ωB97M(2)//PBE0-D3(BJ) run on gas-phase reaction Li(NEt2) → Li(NHEt) + C2H4 (remark: not checked against measurements) finished: reaction enthalpy at 298 K = 86.8 kJ/mol
r2SCAN+rVV10 run on vacuum-separated Hf0.5Zr0.5O2 (101) slab containing 8 cation planes and constructed from the non-centrosymmetric orthorhombic structure (space group Pca2_1), polar axis c, Hf and Zr in alternate planes, at -3% biaxial strain, with 1 × (OH⁻ added on the positive face and H⁺ added on the negative face) per 35 Å² cell (remark: not checked against measurements) finished: mean bond length of oxygen with 2 cation neighbours on the positively polarised face = 2.00 angstrom, average Bader charge of O_2c on the P+ surface = -1.27 e, mean bond length of oxygen with 3 cation neighbours on the positively polarised face = 2.18 angstrom, average Bader charge of O_3c on the P+ surface = -1.33 e, ⟨d(M–OH)⟩ for μ_2-OH on the P+ face = 2.21 angstrom, mean q_Bader of OH bound to 2 cations (P+ surface) = -0.69 e